Zn4SSeTe2 (P-42m) by DFT-PBEsol → E_form -0.5 eV per atom
Ba2SnPbO6 (No. 225) by SevenNet-l3i5 (machine-learned potential) → E_form -1.9 eV per atom
AuInBi (No. 186) by MS-B86bl → E_form -0.1 eV per atom
Zn2SnSiN4 (No. 6) by DFT-PBEsol → E_form -0.3 eV per atom
PbTl2Se2O8 (No. 166) by WC → E_form -0.7 eV per atom
Rh2Ir (No. 71) by DFT-r2SCAN → E_form 0.0 eV per atom
La3ScS4 (No. 221) by DFT-r2SCAN → E_form -2.3 eV per atom
MnAlSi (I4/mmm) by RPA@r2SCAN → E_form -0.2 eV per atom
Co2AlSi2 (No. 164) by DFT-r2SCAN → E_form -0.5 eV per atom
In2SiGeO7 (No. 74) by MACE-MPA-0 (machine-learned potential) → E_form -2.0 eV per atom
AgAlSnS4 (No. 82) by DFT-HSE06 → E_form -0.7 eV per atom
BeZnSe2 (No. 26) by r2SCAN+SOC → E_form -0.9 eV per atom
Al3As2Sb (No. 156) by DFT-HSE06 (remark: doubtful: it includes the strain energy of another functional's geometry) → E_form -0.5 eV per atom
LiTiPdGa (No. 216) by PET-OMAD-S (machine-learned potential) → E_form -0.6 eV per atom
Ti2TaGe6 (C222) by DFT-r2SCAN → E_form -0.3 eV per atom
Ba2SiGeO6 (P21) by DFT (LDA) (remark: doubtful: it includes the strain energy of another functional's geometry) → E_form -2.9 eV per atom
potassium germyl (No. 160) by DFT-r2SCAN → E_form -0.1 eV per atom
AuPd2Sn2Sb (No. 166) by rMS-RPBEl → E_form -0.3 eV per atom
CsSbO2 (C2/c) by WC (remark: doubtful: it includes the strain energy of another functional's geometry) → E_form -1.5 eV per atom
NbVSe5 (No. 5) by DFT-r2SCAN → E_form -0.6 eV per atom
KRbLaYTeS3 (No. 6) by DFT-HSE06 → E_form -2.0 eV per atom
Pb2ZnI6 (No. 162) by rev-vdW-DF2 → E_form -0.9 eV per atom
MnAlTe (No. 216) by DFT-r2SCAN (remark: not the ground state) → E_form 0.4 eV per atom
Sc3Zn2Ga (No. 123) by DFT-HSE06 (remark: doubtful: it includes the strain energy of another functional's geometry) → E_form -0.5 eV per atom
HfZr2CN2 (Imm2) by TM → E_form -1.6 eV per atom
MgAl2S4 (P-42m) by AM05 (remark: doubtful: it includes the strain energy of another functional's geometry) → E_form -1.1 eV per atom
ordered Sr0.5Ca0.5Br (No. 166) by DFT-HSE06 → E_form -1.5 eV per atom
Sr2Rh (Fm-3m) by optPBE-vdW → E_form -0.2 eV per atom
Ag2GeSiSe4 (No. 42) by revTPSS (remark: doubtful: it includes the strain energy of another functional's geometry) → E_form -0.2 eV per atom
SrBaCu2As2 (P-3m1) by BEEF-vdW → E_form -0.8 eV per atom
ordered Mg0.25Cd0.75Te (No. 38) by DFT-PBEsol → E_form -0.5 eV per atom
Ca2In4SO7 (No. 160) by SevenNet-0 (machine-learned potential) → E_form -1.9 eV per atom